First-principles data

- In5GaBAlP8 (Pm, no. 6): PET-OMAD-S (machine-learned potential) volume 22.1 Å³ per atom
- TbYAl8 (Imm2): r²SCAN volume 18.8 Å³ per atom
- H4MgCdO4 (C2/m, no. 12): PET-MAD-S 1.6+D3(BJ) (machine-learned potential) volume 8.8 Å³ per atom
- Na3Li3ZnGa2 (Cm, no. 8): PET-OMat-S (machine-learned potential) (remark: doubtful) volume 22.4 Å³ per atom